A substitutional Mg impurity in diamond cubic silicon (charge 0, spin 1, about C3v symmetry, nucleus: Si with 4 Si at 2.34 to 2.36 Å, 3.69 Å from the atom with the most spin, mean of 3 alike) was studied in r2SCAN on HSE06 geometries (remark: the isotropic part lacks core polarization), where its isotropic ²⁹Si hyperfine coupling a equals -7.03 MHz and its axial ²⁹Si hyperfine coupling b (A∥ = a + 2b) equals -1.92 MHz.

Within r2SCAN on HSE06 geometries, Mn at the Si position in 4H-silicon carbide (#186) (4H polytype, charge -1, spin 2, on the quasi-cubic site of Si, about Cs symmetry, nucleus: Si with 4 C at 1.87 to 1.90 Å, 3.05 Å from the atom with the most spin) (remark: the isotropic part lacks core polarization) is found to have an isotropic ²⁹Si hyperfine coupling a of -6.72 MHz and an axial ²⁹Si hyperfine coupling b (A∥ = a + 2b) of -0.79 MHz.